an intermetallic NbPt4Pd2(110) slab (space group C2/m, no. 12) (slab thickness = 10.7 Å) was studied in DFT (r2SCAN), where its workfunction equals 5.07 eV. A thin (010)-oriented layer of intermetallic Au4AgSn (thickness ≈ 13 Å, indices referred to the ordered cell, In substituted for the outermost Au) was studied in hybrid DFT (HSE06), where its workfunction equals 3.82 eV. an intermetallic YPd2Zn4(100) slab (space group P4_2/mnm, no. 136) (slab thickness = 11.0 Å) was studied in DFT-PBEsol, where its workfunction equals 4.21 eV. Within HSE06+D3(BJ), an isolated sheet of tantalum silver fluoride (Ta2AgF12) (space group P-1, no. 2) (1L) is found to have a workfunction of 9.24 eV. Within rev-vdW-DF2, the (100) surface of TaNb4Ge3 (space group I4/mcm) (10.1 Å film) is found to have a workfunction of 4.49 eV. Within DFT-PBEsol, an intermetallic AgCu4(110) slab (space group I4/mmm, no. 139) (slab thickness = 5.6 Å) is found to have a workfunction of 4.68 eV. Within r2SCAN+rVV10, an intermetallic NiAl6(0001) slab (space group R-3, no. 148) (slab thickness = 11.2 Å) is found to have a workfunction of 4.06 eV. The (001) surface plane of cobalt chromium telluride (CoCr2Te4) (space group C2/m, no. 12) (slab thickness = 11.6 Å) was studied in DFT (r2SCAN), where its workfunction equals 4.93 eV. The (100) surface of V3C (space group Pmmn) (8.3 Å film) was studied in DFT (r2SCAN), where its workfunction equals 4.40 eV. Within DFT-PBEsol, an intermetallic Ti2VSn(110) slab (space group P4/mmm, no. 123) (slab thickness = 9.3 Å) is found to have a workfunction of 4.54 eV. Within r2SCAN+rVV10, an intermetallic Ni5In3Sn2(010) slab (space group Cmcm, no. 63) (slab thickness = 12.7 Å) is found to have a workfunction of 4.65 eV. an intermetallic MgInBi(110) slab (space group F-43m, no. 216) (slab thickness = 7.4 Å) was studied in WC, where its workfunction equals 3.85 eV.